DFT results

Calculations on Ti₄CuZn (P4/mmm) with PET-OMat-S (machine-learned potential) yield a C44 of 86.61 GPa, a Poisson's ratio (Hill) of 0.312, a longitudinal wave velocity of the polycrystalline aggregate of 5.519 km s⁻¹, a polycrystalline transverse sound velocity of 2.885 km s⁻¹ and a Debye temperature derived from elastic moduli of 382.4 K.
With MS1, we obtain for ordered CdS₀.₂₅Te₀.₇₅ (P3m1) an enthalpy of formation of -0.47 eV/atom.
With DFT-r2SCAN, we obtain for Ag2HgSiTe2Se2 (Pc) a shear modulus (VRH average) of 10.47 GPa, a Hill-averaged Young's modulus of 28.88 GPa, a frequency of the highest optical mode at Γ in the computed cell of 413.5 1/cm, a ΔH_mix relative to Ag₂HgSiTe₄ (Pmn21) and Ag₂HgSiSe₄ (Pmn21) of 4.086 meV/atom, a Poisson's ratio (Hill) of 0.379 and a longitudinal wave velocity of the polycrystalline aggregate of 2.931 km s⁻¹.
Calculations on Be4Zn4S5Se3 (R3m) with PET-OMAD-S (machine-learned potential) yield an enthalpy of formation of -0.83 eV/atom.